{"compound": "epsilon-InAu3", "method": "MACE-MPA-0 (machine-learned potential)", "G_VRH [GPa]": 11.89, "VRH Young's modulus [GPa]": 34.36, "Hill-averaged Poisson ratio": 0.445, "polycrystalline P-wave velocity [km s⁻¹]": 2.780, "isotropic aggregate VS [km s⁻¹]": 0.878, "θD^el [K]": 111.6}